Calculated properties

Eu2Co12Ni5 (R-3m); PBE+U; lattice constant a: 8.387 Å; lattice constant c: 12.15 Å
SnGe3Se2S2 (Pm); rev-vdW-DF2; lattice constant a: 4.338 Å; lattice constant b: 3.873 Å; lattice constant c: 11.03 Å; density: 5.006 g/cm³; mean distance to the nearest neighbour: 2.508 Å; β of the conventional cell: 90.45 °
high quartz (silica); DFT-PBEsol; lattice constant a: 5.086 Å; lattice constant c: 5.566 Å; density: 2.400 g/cm³; mean distance to the nearest neighbour: 1.617 Å; vs measured: a = 5.038, c = 5.46 Å (high-quartz), density = 2.53 g/cm³ (β-quartz, high-temperature form)
NbWS2Se2 (P-6m2), +1.5% uniaxial strain along [0001]; PBE+D3(BJ); lattice constant a: 3.272 Å; lattice constant c: 12.59 Å; density: 7.095 g/cm³; mean distance to the nearest neighbour: 2.503 Å; shortest distance from Nb to its first shell of neighbours: 2.570 Å; longest distance from Nb to its first shell of neighbours: 2.570 Å